vdW-DF-cx run on HfVO4 [C2/m], (100) surface, 18.1 Å film finished: magnetization M = 0.2 μ_B/atom
r2SCAN+rVV10 run on MnGa2O4 [I-4, tetragonal] finished: computed widest DOS gap near the Fermi level EF = 1.053 eV, computed energy gap between occupied and unoccupied states = 1.053 eV
PBEsol run on Mg3Y3RhCuZn [P3, trigonal], Zr_Y, substituted fraction x = 1/9 finished: DOS within ~0.4 eV of EF = 0.775 states/eV per atom
r2SCAN run on Ta3Pd2 [I4/mmm, tetragonal], Au_Pd, 25% Au substitution finished: DOS within ~0.4 eV of EF = 0.669 states/eV per atom
HSE06 run on KAg2SbSe4 [I-42m], (100) surface, 17.5 Å film (remark: doubtful: the cells may differ in a second way, such as a distortion that only some of them made, so their differences needn't come from the stated change) finished: surface energy per unit area = 0.1 J/m²
PBEsol run on chalcopyrite CuInSe2, Mn_Cu, substituted fraction x = 1/8 (remark: doubtful: the moment doesn't fit the electron count, so bands are partly filled on this k-mesh) finished: cell spin magnetic moment = 4.221 μB, maximum site-projected spin moment = 3.886 μB
HSE06 run on fergusonite YNbO4 [C2/c, monoclinic], Te_Nb, substituted fraction x = 1/8 finished: unit-cell parameter a = 7.037 Å, lattice constant b = 10.99 Å, c = 5.082 Å, average distance from the impurity site to the 4 nearest atoms = 1.936 Å, ΔV_atom/V_atom = 0.696 %
LDA run on VSn2S6 [R-3, rhombohedral], 2D sheet, N = 2 layers finished: computed electronic band gap = 0.0 eV
HSE06 run on Pt2B [P63/mmc, hexagonal], Pb_Pt, substituted fraction x = 1/16 finished: energy of substitution = 0.9 eV
optPBE-vdW run on Ti2VMo2 [R-3m] finished: DOS within ~0.4 eV of EF = 1.254 states/eV per atom
LDA run on MnCo3B2 [Fmm2, orthorhombic] finished: magnetization M = 0.9 μ_B/atom
r2SCAN+SOC run on TaNb3V2C3 [P3m1, trigonal], neutral Va_V (site 1 of 2), relative to the pure elements, supercell of 36 atoms (remark: doubtful: it includes the strain energy of another functional's geometry) finished: formation energy = 4.4 eV
TM run on Ba2TiMnSe6 [P-3m1, trigonal] (remark: doubtful: it includes the strain energy of another functional's geometry) finished: formation enthalpy = -1.4 eV per atom
r2SCAN+rVV10 run on MgRuCoSi (110) [F-43m, cubic], 10.3-Å-thick slab finished: DOS within ~0.2 eV of EF = 0.642 states/eV per atom
r2SCAN run on BaRu2O6 (11-20) [P-31m, trigonal], 10.6-Å-thick slab finished: vacuum work function = 5.0 eV
r2SCAN run on ordered Sc0.5Ga0.5N [C2/m, monoclinic] finished: mean atomic volume = 10 A^3/atom
r2SCAN+D3(BJ) run on TaSe2 [P-6m2, hexagonal], I_Se (site 1 of 4), substituted fraction x = 1/24 finished: energy of substitution = 0.2 eV
r2SCAN run on Ti2ZnN [P63/mmc, hexagonal], Ir_Zn, substituted fraction x = 1/8 finished: energy of substitution = -0.5 eV
PBEsol run on Ca3Ga2Ge4 [C2/m, monoclinic] finished: mean atomic volume = 22 A^3/atom
r2SCAN run on Ba3NiN2O [P4/mmm, tetragonal] finished: unit-cell parameter a = 4.051 Å, c = 9.147 Å
r2SCAN+rVV10 run on Mg3ScNi4 (110) [P4/mmm, tetragonal], 10.9-Å-thick slab finished: surface energy per unit area = 1.6 J/m²
WC run on La2RuIr3 [P63/mmc], In substituting for Ir, 16.7% In finished: DOS within ~0.4 eV of EF = 0.819 states/eV per atom
optB86b-vdW run on RuIn2 [P4/mmm, tetragonal] finished: computed electronic band gap = 0.0 eV
DD-r2SCANH run on ordered Sc0.375Ga0.25Al0.375N [P3m1, trigonal] finished: computed widest DOS gap near the Fermi level EF = 4.366 eV, computed energy gap between occupied and unoccupied states = 4.366 eV